Calculations on the (1 0 0) facet of tetragonal Ag1 F1 Ra1 S1 (space group P4/nmm, tetragonal) (t_film = 6.4 Å) with DFT-PBEsol yield a calculated band gap Eg of 1.43 eV.
Calculations on the (10-10) surface of BaLa2Se3 (space group P-3m1) (7.5 Å film) with HSE12 yield a calculated band gap Eg of 0.00 eV.
With DFT-HSE06, we obtain for M'-type LuTaO4 a calculated maximum gap around the Fermi energy of 5.666 eV and a calculated electronic gap between occupied and empty levels of 5.666 eV.
With PET-OMAD-S (machine-learned potential), we obtain for the (0 0 1) facet of orthorhombic Ag1 Ca2 N1 (space group Cmcm, orthorhombic) (t_film = 14.6 Å) a surface energy per unit area of 0.58 J/m².
Calculations on Hf3TiBi4 (space group Pmmn) with SCAN+rVV10 (remark: doubtful: it includes the strain energy of another functional's geometry) yield a formation energy of -0.23 eV per atom.
With DFT-PBEsol, we obtain for reidite (ZrSiO4) a formation energy of -3.21 eV per atom. Experiment gives ZrSiO4 (zircon, I41/amd) a formation enthalpy of -2033.4 kJ/mol (298 K).
Calculations on a nanosheet of hexagonal Pb1 Se2 Zn1 (space group P63mc, hexagonal) (1 ML) with DFT-HSE06 (remark: doubtful) yield an electron affinity (EA) of 2.23 eV.
Calculations on monoclinic Ag5 Au1 (space group Pm, monoclinic) with DFT-PBEsol yield an atomic volume of 16.8 Å³ per atom.
With DFT-r2SCAN, we obtain for a substitutional Sn impurity at the Ga site (Sn_Ga) (site 2 of 3) in monoclinic Ga5 In1 Sb6 (space group P2, monoclinic) (substitution level 1/10) (remark: doubtful) a substitution energy E_sub of 0.95 eV.
Calculations on monoclinic Cl1 H4 I1 O2 V1 (space group Cm, monoclinic) with MS-B86bl (remark: not the ground state; doubtful: it relaxed to a cell whose proportions differ from the given one's by over 8%) yield a formation energy of -0.92 eV per atom.
Calculations on a neutral Ge vacancy (V_Ge) (next to 4 Sn) in triclinic Ge3 Si1 Sn1 (space group P1, triclinic) (30-atom cell, μi = μi(pure element)) with AM05 (remark: doubtful: it includes the strain energy of another functional's geometry) yield an E_form of 0.71 eV.
Calculations on a nanosheet of trigonal Al2 Mg2 Se5 (space group P-3m1, trigonal) (thickness of 2 layers) with rev-vdW-DF2 yield an IP of 5.12 eV.
Calculations on the (10-11) surface of Cu (space group R-3m) (10.8 Å film) with HSEsol yield an electronic DOS in a window of about ±0.2 eV centered on the Fermi energy of 0.230 states/eV per atom.
With DFT-r2SCAN, we obtain for monoclinic Ge2 In3 N8 Y1 Zn2 (space group C2, monoclinic) an absorption edge at α = 10 μm⁻¹ of 2.804 eV, a reflectance at 589 nm of 20.13 %, an optical constant n at 589 nm of 2.583, an extinction coefficient at 589 nm of 0.311, an optical constant n at 193 nm of 2.300 and an extinction coefficient at 193 nm of 1.421.
With DFT (LDA), we obtain for the (0 1 0) facet of monoclinic B1 Ga2 P3 (space group Cm, monoclinic) (t_film = 5.4 Å) (remark: doubtful: it includes the strain energy of another functional's geometry) a surface energy per unit area of 1.14 J/m².
With DFT-r2SCAN, we obtain for Ba3CaRh8In4 (space group R-3m) an atomic volume of 25.2 Å³ per atom.